DFT results

Within r2SCAN meta-GGA, PbCaSn₂O₆ (I4̄2m, tetragonal) is found to have a conduction-band effective mass of 0.39 m₀.
Hf2TiSiO8 (I-4m2) (+2.4% shear strain between [110] and [001]) was studied in GGA-PBEsol, where its conduction-band effective mass equals 1.68 m₀.